DFT results

crystal, space group, case, theory, remark, result
layered Ruddlesden-Popper perovskite Sr5Ti4O13, -, "(001) film at +1% biaxial strain, space group Cmc21", DD-PBE0 on r2SCAN+rVV10 geometries, not checked against measurements; its symmetry isn't settled, theoretical band gap 3.42 eV
zinc-blende GaAs, F-43m, "interstitial Li, in its lowest form at each charge", DFT (r2SCAN), -, "isotropic principal value of the elastic dipole (positive if it expands the crystal) (charge +1, Fermi level at the valence band top) 4.3 eV"